Simulation summary

PET-MAD-S 1.6 (machine-learned potential) predicts that InLaOSe₂ in P4/nmm has a volume of 22.9 Å³ per atom. PET-OMat-S (machine-learned potential) gives Cu₅Ag₂ in I4/mmm a volume of 13.5 Å³ per atom. PET-MAD-S 1.6 (machine-learned potential) predicts that In₈Zr₅Hf in Cmmm has a volume of 23.5 Å³ per atom. PET-OMat-S (machine-learned potential) gives BiCu₂Sr₂Sb in C2/m a volume of 27.3 Å³ per atom. DFT-PBEsol gives Cu₂Ba₃Si₄ in C2/m a volume of 24.3 Å³ per atom. MACE-MPA-0 (machine-learned potential) predicts that AlHf₄C₂Se in P6̄m2 has a volume of 16.4 Å³ per atom. DFT (r2SCAN) predicts that Ti4MoRh3 in P4/mmm has a volume of 15.0 Å³ per atom. EAM (force field) gives NiPtAg₃Fe₅ in Pmm2 a volume of 13.7 Å³ per atom. EAM (force field) predicts that Pt6Ag5 in C2/m has a volume of 15.4 Å³ per atom. HISS gives Pb₃Ti₈SiN₄ in R3̄m a volume of 14.3 Å³ per atom. SevenNet-0 (machine-learned potential) gives RuTiBa₂O₆ in Fm3̄m a volume of 13.2 Å³ per atom. DFT (r2SCAN) predicts that PdNb₈ in I4/mmm has a volume of 17.7 Å³ per atom. DFT (r2SCAN) predicts that Al₂MoW in P4mm has a volume of 15.3 Å³ per atom. r2SCAN+rVV10 predicts that NiPd₂Te₂ in Ibam has a volume of 18.3 Å³ per atom. SevenNet-0 (machine-learned potential) predicts that NbLi₂O₃ in C2/m has a volume of 10.0 Å³ per atom. DFT-PBEsol gives Ga5Al2N5P2 in Cm a volume of 13.3 Å³ per atom. hybrid DFT (HSE06) gives BaSbO₃ in R3̄ a volume of 15.1 Å³ per atom. DFT-PBEsol predicts that HgLi₂SiSe₄ in I4̄2m has a volume of 23.5 Å³ per atom. DFT (r2SCAN) predicts that Al₃NiTa₂ in P6₃/mmc has a volume of 14.6 Å³ per atom. PET-OMAD-S (machine-learned potential) gives lithium borocarbide in P6̄m2 a volume of 7.5 Å³ per atom. DFT (r2SCAN) predicts that HgIn2PbI3Cl in Cm has a volume of 36.3 Å³ per atom. DFT (r2SCAN) predicts that LiGaSSe in Cc has a volume of 21.6 Å³ per atom. DFT-PBEsol predicts that potassium hexabromoiridate in C2/m has a volume of 29.2 Å³ per atom. DFT (r2SCAN) gives Ag₆PdMg in Fmmm a volume of 17.0 Å³ per atom.